Computed values

transition-state theory on r²SCAN+rVV10 gives the reaction Si-CH3 + CH3OH → Si-OCH3 + CH4 of one molecule with one Si-CH3 bond in a-SiC:H (42 at.% H, Si40C44H60) (a single bond of length 1.85 Å selected for low TS energy, target Si bound to 4 C, departing C bound to 3 H plus 1 Si at 105°, 111° and 116° from the bond) (remark: not checked against measurements; the glass is a bond-switching model; may be several orders of magnitude too high; no tunnelling or back reaction) a log10 of the rate constant in s⁻¹ from the pre-reaction complex at 25 °C of -10.2 and a log10 per-bond rate (s⁻¹, equilibrated with 1 bar of gas, 25 °C) of -22.3.

r²SCAN+rVV10 gives the etch step (*Ge)2(*SiH)Ge• + Cl2(g) → (*Ge)2(*SiH)GeCl + Cl(g) (the dangling bond taking Cl from Cl2) on Si0.5Ge0.5(100)-(2×1):H (one H per dimer atom) (1.22 nm² surface cell) (remark: one random arrangement of the alloy; other bonds change too; without the halogen atom's spin-orbit coupling) a ZPE(separated products) − ZPE(separated reactants) of 0.00 eV.

PBEsol + harmonic transition-state theory on rescaled r²SCAN geometries and vibrations gives interstitial Br diffusion in TaC in Fm-3m (ground state Br on a C site with the C atom pushed out, 1 bar Br2, dilute limit, no compound formation) (remark: not checked against measurements; the small cell strains the interstitial, raising its energy; the small cell strains the saddle, raising its energy; a lower path may have been missed) a log10 P (permeability in atoms/m/s, T = 100 °C) of -182.2, a log10 P (permeability in atoms/m/s, T = 400 °C) of -93.4 and a log10 P (permeability in atoms/m/s, T = 800 °C) of -52.1.

HSE gives the Y–Li complex (Y_Hf–Li_i) in monoclinic HfO2 in P2_1/c (charge +1, spin 1/2, about C1 symmetry, nucleus: Li with 5 O at 1.80 to 2.19 Å and 3 Hf at 2.43 to 2.81 Å, part of the defect, 5.15 Å from the atom with the most spin) (remark: a lower, rearranged state exists) an isotropic hyperfine constant a(⁷Li) of -0.02 MHz, an anisotropic ⁷Li hyperfine constant b (A∥ = a + 2b) of 0.20 MHz, an e²qQ/h for ⁷Li of 0.23 MHz, an asymmetry parameter η of 0.38 and a spin density integrated over the atom's Voronoi cell of 0.000 electrons.

ωB97M-V//ωB97X-D3(BJ) gives the gas-phase ligand exchange In(CH3)3 + TiCl4 → In(CH3)2Cl + Ti(CH3)Cl3 a κ_Eck at 100 °C for the highest-lying TS of 1, a κ_Eck at 200 °C for the highest-lying TS of 1, a κ_Eck at 300 °C for the highest-lying TS of 1 and a κ_Eck at 400 °C for the highest-lying TS of 1.

GGA-PBEsol predicts that an isolated W adatom on strained Ag(111) (in-plane εxx = εyy = −1.5%) (remark: the same calculation in r2SCAN+rVV10 missed its lab check on metal adatoms) has an adsorption energy referenced to the isolated gas-phase atom (negative if bound) of -2.695 eV.

PBEsol ΔSCF on r²SCAN geometries gives the Be–F complex (Be_Si–F_C) in 4H-SiC in P6_3mc (4H polytype, charge -1, on the C site with 4 Si at 1.89 Å and the Si site with 4 C at 1.89 to 1.90 Å, atom: Si with 1 F at 1.67 Å and 3 C at 1.83 to 1.86 Å, 1.7 Å from the defect) (remark: such values missed their lab check; the frozen core may make Si's shifts 10 to 20% too large) a Si 2p binding energy shift with respect to the corresponding site in the pristine bulk of 0.55 eV and a Si 2p core-level shift with respect to the site-averaged pristine bulk value of 0.53 eV.

ωB97M-V/SMD//B3LYP-D4 gives the aqueous cleavage of the Ta-O bond of TaO(OH)2-OTaO(OH)2 (a cluster model of Ta2O5) by H3PO4 (4 further explicit waters, etchant at 1 mol/L, a path on which the metal first binds the new group) (remark: this method missed its lab check; includes the metal's uptake of water; the metal may hold too few waters; forms with a further bridge, which can be much lower, were left out) a ΔEel(separated reactants → reactant complex) of -183.3 kJ/mol, a ΔE_elec of TS1 (Ta-O formation) vs. separated reactants of -154.5 kJ/mol, a ΔEel(INT1, bond intact, new non-aqua ligand on the metal) vs. separated reactants of -202.7 kJ/mol, an electronic energy of the second transition state (formation of the Ta–O bond) with respect to the isolated reactants of -178.8 kJ/mol, an electronic energy change from separated reactants to the second intermediate, in which the metal has gained a ligand other than water and the bond is still intact of -201.6 kJ/mol and an electronic energy of the hydrogen-transfer transition state (TS3) referenced to the infinitely separated reactants of -159.9 kJ/mol.